Calculated properties

Interstitial Zn in beta-Si3N4 in P63/m was studied in DD-RSH-CAM (remark: a lower state may be missing; this method missed its lab check), where its maximum stable charge state equals 2 e.

Hf on Si's site in Si2ON2 in Cmc21 was studied in r2SCAN with HSE06 band edges, where its maximum stable charge state equals 1 e and its lowest stable charge state equals -2 e.

Within DD-RSH-CAM, interstitial Ru in anatase TiO2 in I41/amd (remark: a lower state may be missing; a further charge may be stable; this method missed its lab check) is found to have a maximum stable charge state of 6 e and a lowest stable charge state of 0.00 e.

Within r2SCAN with HSE06 band edges, the P interstitial (Pᵢ) in wurtzite AlN in P6₃mc, #186 (remark: a lower state may be missing) is found to have a maximum stable charge state of 5 e and a lowest stable charge state of -1 e.

Within HSE06, W-site As (As(W)) in 2H-WSe₂ in P6₃/mmc, #194 (remark: a further charge may be stable; this method missed its lab check) is found to have a maximum stable charge state of 0.00 e.

O-site Br (Br(O)) in alpha-Ga₂O₃ in R-3c, #167 was studied in r2SCAN with HSE06 band edges (remark: this method missed its lab check), where its maximum stable charge state equals 1 e and its lowest stable charge state equals 0.00 e.

Within HSE06, interstitial As in α-Al2O3 in R-3c (remark: a lower state may be missing; the guest may have taken a host atom's site; this method missed its lab check) is found to have a maximum stable charge state of 5 e and a lowest stable charge state of -3 e.

The As interstitial (Asᵢ) in orthorhombic ordered Hf₀.₅Zr₀.₅O₂ in Cmmm, #65 was studied in r2SCAN with HSE06 band edges (remark: a lower state may be missing), where its maximum stable charge state equals 5 e.